First-principles data

Crystal, Symmetry, Case, Functional, Remark, Result
wurtzite aluminium nitride, #186, "defect pair of a zinc-for-aluminum substitution and a calcium-for-aluminum substitution, charge -1, spin 1/2, about Cs symmetry, nucleus: Al with 4 N at 1.86 to 1.89 Å, 1.86 Å from the atom with the most spin, mean of 2 alike", DD-PBE0 on HSE06 geometries, -, ²⁷Al quadrupolar coupling constant -4.13 MHz; Voronoi spin population of the atom -0.002 electrons
α-aluminium oxide, -, "defect pair of an oxygen self-interstitial and a germanium-for-aluminum substitution, charge 0, spin 1/2, about C1 symmetry, nucleus: Al with 7 O at 1.87 to 2.12 Å, 2.01 Å from the atom with the most spin", HSE06, this charge is never the stable one, ²⁷Al quadrupolar coupling constant -2.27 MHz; η 0.58; Voronoi spin population of the atom -0.007 electrons; s contribution to the site's PAW-sphere spin magnetisation -0.003 electrons; p contribution to the site's PAW-sphere spin magnetisation -0.003 electrons; d-projected spin magnetization within the atom's PAW sphere -0.001 electrons